With r2SCAN+rVV10, we obtain for wurtzite AlN with Zn on 25% of the cation sites and Zr on 25% of the cation sites (stress-free, one quasi-random Al24Zn12Zr12N48 cell) (remark: not checked against measurements) an a of 3.287 Å and a unit-cell edge c of 5.063 Å.
Calculations on an O atom (bonded to 2 In and 1 Ga; 3.36 Å from the defect) at interstitial H (charge +1; as a hydroxyl; nearest metals Zn at 2.5 Å, Zn at 2.6 Å, In at 2.6 Å, In at 2.6 Å and In at 2.8 Å) in amorphous phase of In-Ga-Zn-O with 5:1:6 cation stoichiometry with LAK on r2SCAN geometries (remark: such values missed their lab check; a learned potential made the glass) yield a ¹⁷O quadrupolar coupling constant C_Q of 4.71 MHz.